Calculated properties

compound & case & theory & remark & direct NMP electron capture cross section, 300 K, charge state -2 [cm²] \\
\hline
monoclinic hafnia & Nᵢ defect, overall spin moment 1 μB when the defect charge is -2, 0 μB when it is -3 & HISS + one-dimensional multiphonon theory with HSE06 coupling & one charge is never the lowest (negative U); the same atoms are lower as another defect; the carrier changes its orbital on the way; depends on where the coupling is taken; such values missed their lab check badly, and real capture can be far faster & 3.1e-24 \\